First-principles data

Calculations on the appearance of F⁺ from gaseous CFI3 under electron impact (co-products: CI3 + 2 e⁻) with PBE0-D3(BJ)//ωB97X-D3(BJ) yield a thermochemical onset at 0 K of 21.51 eV. Calculations on a Ga atom (with a share of the trapped electrons; neighbours O at 1.91, 1.95, 1.95 and 2.03 Å; nearest metal Ga at 2.77 Å; 1.9 Å from the defect) at an O vacancy (charge 0; the missing O was bonded to 2 In and 2 Ga; nearest metals Ga at 1.5 Å, Ga at 1.9 Å, In at 2.4 Å, In at 2.5 Å and Zn at 3.5 Å) in a-InGaZnO (In:Ga:Zn = 4:2:3) with HSE06 on r²SCAN geometries (remark: such values missed their lab check; a learned potential made the glass; it may ionize in a larger cell) yield a NQCC C_Q for Ga-71 of -10.3 MHz and an EFG asymmetry parameter η of 0.26. Calculations on SiOC(CH3)(CHC(CH3)(O))/CoSi2(111) (Si-terminated) with rev-vdW-DF2 (remark: this method missed its lab check) yield a formation energy w.r.t. CH4(g) + H2O(g) + SiH4(g) + H2(g) of 3.85 eV. Calculations on V_O near the a-SiO2/a-InGaZnO4 interface, model 2 (5.7 Å into the amorphous SiO2 from interface 1) with HISS (remark: one site in one model; the same calculation in HSE06 missed its lab check) yield a thermodynamic charge-state transition energy (+2/0) measured from the valence band top of amorphous InGaZnO4 of 2.10 eV. Calculations on the reaction Si-O + H2 → Si-H + H-O of one molecule with one Si-O bond in organosilicate glass (SiCOH) with one methyl group to three Si (modelled as Si30C10O55H30) (at one 1.6 Å bond picked as typical, with the attacked Si bonded to 4 O, and the leaving O to 2 Si at an angle of 164° to the bond) with r²SCAN+rVV10 (remark: not checked against measurements; the glass is a bond-switching model) yield an energy of the pre-reaction complex relative to the gas-phase molecule and the bare glass of -0.06 eV. Calculations on a free-standing α-PbO2-type (Pbcn) SnO2(110) slab with 3 cation layers (indexed on a 4.7 × 5.7 × 5.2 Å cell, bare) with r²SCAN+rVV10 (remark: not checked against measurements) yield a surface formation energy (mean of both faces) of 1.7 J/m^2, an energy above the bulk P42/mnm rutile phase of 730.0 meV per cation, a bulk transformation energy from rutile (P42/mnm) to the polymorph from which the slab was cut of 41.3 meV per cation and a size of the vacuum-level shift from one face to the other of 0.00 eV. With HSE06 on r²SCAN geometries, we obtain for a Zn atom (bonded to 6 O; to 5 O without the defect; 3.22 Å from the defect) at an O vacancy holding one H (charge +1; as H on metal; the missing O was bonded to 1 In, 1 Ga and 2 Zn; nearest metals Ga at 1.9 Å, Zn at 2.3 Å, Zn at 2.4 Å, In at 2.5 Å and Zn at 3.2 Å) in amorphous InGaZnO4 (remark: such values missed their lab check; a learned potential made the glass) a ⁶⁷Zn quadrupole coupling constant (C_Q) of -11.2 MHz. With transition-state theory on optB88-vdW//r²SCAN+rVV10, we obtain for the reaction Hf(NMe2)4 → C8H23HfN4* + H* (by C-H scission; Hf(NMe2)4 = tetrakis(dimethylamido)hafnium) at a full inhibitor layer of C6H6 (bound by C6H6 → C6H6*; 2.5 per nm²), less one molecule per cell, on bare Ru(0001) (1.57 nm² cell, gas at 10 Pa) (remark: not checked against measurements; an unconfirmed saddle; the inhibitors move aside, over an unknown barrier; with estimated vibrations) an Arrhenius activation energy of the reaction from the adsorbed state at 250 °C of 0.69 eV, a log10 of the first-order rate constant for reaction of the adsorbed species, in s⁻¹, at 250 °C of 6.5 and a log10 of the reactive sticking probability at 250 °C of -7.0. With DFT-HSE06, we obtain for Zn on Al's site in alpha-Al2O3 (space group R-3c) (charge 0, spin 1/2, about C1 symmetry, nucleus: Al with 6 O at 1.85 to 1.96 Å, 1.89 Å from the atom with the most spin) (remark: the isotropic part lacks core polarization) a principal ²⁷Al hyperfine coupling of smallest magnitude of -10.4 MHz, an intermediate-magnitude principal value of the ²⁷Al hyperfine tensor of -11.5 MHz and an aluminum-27 A-tensor principal value with the largest magnitude of -12.2 MHz. Calculations on Pca2₁ HfO2 with 12.5% Ti on the cation sites ((111) film at -2% biaxial strain, one quasi-random Hf28Ti4O64 cell) with r²SCAN+rVV10 (remark: not checked against measurements) yield a mean strain-clamped static permittivity, electronic plus ionic of 22.9, a film k value (static, out-of-plane, fixed strain) of 24.8, an average high-frequency dielectric constant ε∞ of 5.03, an εaa(0) at fixed strain, a being the long axis of 20.5, a static relative permittivity εr along the b axis at constant strain of 24.6 and a polar-axis (c) static dielectric constant, strain-clamped of 23.6. Calculations on Ta on Al's site in a stack of amorphous Al2O3 between TaN(001) electrodes with 4.8 more O per nm² (2.4 Å from the electrode's outer plane at interface 1, at a site bonded to 4 O, 8.0×10¹³ per cm²) with DFT-PBEsol (remark: one site in one model; includes a wider rearrangement of the stack; not checked against measurements) yield a formation energy at the electrode's Fermi level (against bcc Ta and fcc Al) of 0.95 eV. With PBEsol (partly with r²SCAN force constants) + T-matrix and Boltzmann transport, we obtain for Cd on a lattice site in diamond-cubic Ge (space group Fd-3m) (charge -2, no free-carrier scattering, 1e20 defects/cm³, 300 K, relaxation-time approximation) (remark: the same calculation in r2SCAN missed its lab check on dopants that give free carriers; the host's gap nearly or wholly closes in this functional; sensitive to a small gap between the defect's levels) a phonon frequency at 50% cumulative lattice thermal conductivity of 0.92 THz and a phonon mean free path at 50% cumulative thermal conductivity of 850 nm.